Simulation summary

formula & symmetry & method & result \\
\hline
Cl5CoLa4 & C2/m & r2SCAN+rVV10 & elastic constant (C44) 24.6 GPa; elastic constant (C55) 13.8 GPa; elastic constant (C66) 18.4 GPa; elastic constant (C15) -3.2 GPa; elastic constant (C25) -10.0 GPa; elastic constant (C35) -12.3 GPa \\
perovskite CuF3Rb & I4/mcm & r2SCAN & elastic constant (C11) 75.0 GPa; elastic constant (C12) 18.5 GPa; elastic constant (C13) 41.0 GPa; elastic constant (C33) 145 GPa; elastic constant (C44) 33.2 GPa; elastic constant (C66) 19.7 GPa \\
AsAu3Sn4 & Cmmm & r2SCAN & elastic constant (C44) 12.6 GPa; elastic constant (C55) 58.8 GPa; elastic constant (C66) 8.7 GPa \\
GaSc4Se2Te & P2/m & r2SCAN & elastic constant (C44) 56.8 GPa; elastic constant (C55) 54.6 GPa; elastic constant (C66) 47.3 GPa; elastic constant (C15) -12.1 GPa; elastic constant (C25) 16.6 GPa; elastic constant (C35) 5.1 GPa \\
CuRbS3Zr & Cmcm & r2SCAN & elastic constant (C11) 118 GPa; elastic constant (C12) 19.2 GPa; elastic constant (C13) 17.2 GPa; elastic constant (C22) 53.3 GPa; elastic constant (C23) 17.8 GPa; elastic constant (C33) 145 GPa \\
HfMnSb2 & P-3m1 & r2SCAN & elastic constant (C11) 105 GPa; elastic constant (C12) 42.4 GPa; elastic constant (C13) 49.5 GPa; elastic constant (C33) 116 GPa; elastic constant (C44) 66.9 GPa; elastic constant (C14) -3.5 GPa \\
S2Sb & C2/m & r2SCAN+rVV10 & elastic constant (C11) 97.6 GPa; elastic constant (C12) 30.7 GPa; elastic constant (C13) 21.1 GPa; elastic constant (C22) 85.9 GPa; elastic constant (C23) 15.5 GPa; elastic constant (C33) 26.9 GPa \\
MnS6Sb4Se & C2/m & r2SCAN+rVV10 & elastic constant (C46) -2.2 GPa \\